When a thorium pyrophosphate(011) slab (P-1, triclinic) is calculated with DFT-r2SCAN, the surface energy is 0.67 J m⁻².
We ran DFT-PBEsol on a BaGaSc(11-22) slab (P-62m, hexagonal) and found that its surface energy is 0.66 J m⁻².
When an AlFe2Rh3(0001) slab (P-3m1, trigonal) is calculated with DFT-r2SCAN, the surface energy is 2.29 J m⁻².
We ran DFT-r2SCAN on the (011) surface of Na2Li2Cu6Mg2As4S13 (I222) (remark: may be polar) and found that its surface energy is 0.43 J m⁻².
When a B15Cu16LuS32(110) slab (P-4, tetragonal) is calculated with DFT-r2SCAN, the surface energy is 0.32 J m⁻².
We ran DFT-r2SCAN on the (01-12) surface of Mn2Cr5SbO12 (P-3m1) (remark: may be polar) and found that its surface energy is 1.51 J m⁻².
We ran DFT-PBEsol on the (20-23) surface of VRe3C2 (P63/mmc) and found that its surface energy is 3.52 J m⁻².
We ran r²SCAN+rVV10 on a GdHg7LiS8Se8Zn7(101) slab (Cm, monoclinic) and found that its surface energy is 0.50 J m⁻².
When a tin sesquisulfide(0001) slab (R-3m, rhombohedral) is calculated with r²SCAN+rVV10, the surface energy is 0.15 J m⁻².
We ran DFT-r2SCAN on a CuAu-type As2GaIn(112) slab and found that its surface energy is 0.61 J m⁻².
We ran DFT-PBEsol on an AgBa3N(110) slab (Pm-3m, cubic) and found that its surface energy is 0.24 J m⁻².
We ran r²SCAN+rVV10 on a CaSi2Te6Y(11-1) slab (P21, monoclinic) and found that its surface energy is 0.37 J m⁻².
When a germanium arsenide(100) slab (I4mm, tetragonal) is calculated with DFT-r2SCAN, the surface energy is 0.37 J m⁻².
When a B6Mn7Si2(112) slab (Pmmn, orthorhombic) is calculated with DFT-r2SCAN, the surface energy is 2.17 J m⁻².
We ran DFT-r2SCAN on a Bi2Cu3LaO3S3(201) slab (Pmmn, orthorhombic) and found that its surface energy is 0.61 J m⁻².
We ran DFT-r2SCAN on a molybdenum disilicide(101) slab (Pnma, orthorhombic) and found that its surface energy is 2.37 J m⁻².
When a Be4Se5Zn(10-2) slab (P21, monoclinic) is calculated with r²SCAN+rVV10, the surface energy is 0.63 J m⁻².
When an As2O6Sr(10-13) slab (P63/mcm, hexagonal) is calculated with DFT-r2SCAN, the surface energy is 0.86 J m⁻².
We ran DFT-r2SCAN on a Ca3MoO6(11-20) slab (R-3, rhombohedral) (remark: may be polar) and found that its surface energy is 1.81 J m⁻².
We ran DFT-r2SCAN on a Cu3Mg(10-14) slab (R3m, rhombohedral) and found that its surface energy is 1.46 J m⁻².
When a Ge3Se4(110) slab (C2/m, monoclinic) is calculated with DFT-r2SCAN, the surface energy is 0.13 J m⁻².
We ran DFT-r2SCAN on a Ca18HfMo4O36Os(11-20) slab (P-3, trigonal) and found that its surface energy is 0.90 J m⁻².
We ran DFT-r2SCAN on a Pt5Si3(010) slab (Pbam, orthorhombic) and found that its surface energy is 1.20 J m⁻².
When a Ba2O6TaTh(110) slab (I4/m, tetragonal) is calculated with DFT-r2SCAN, the surface energy is 0.66 J m⁻².